Calculated properties

- (101)-oriented alpha-cristobalite SiO2 with 4.9 Q3 Si-OH surface sites per nm², loss peak (mostly the antisymmetric deformation of CH3 bonded to Si) in the infrared difference spectrum (after less before, reacting groups only, field normal to the surface, 20 cm-1 line width) of the step O-SiMe3* + Si2Cl6 → O-Si(SiCl3)Cl2* + SiMe3Cl (earlier: SiMe3(NMe2) binds at O-H and loses NMe2 as HNMe2; SiCl3 = trichlorosilyl), slab model with a cell area of 1.6 nm²: r2SCAN+rVV10 (remark: not checked against measurements; the product may have lower forms) infrared intensity lost (per cell, as that of one line of the same height) 7.3 km/mol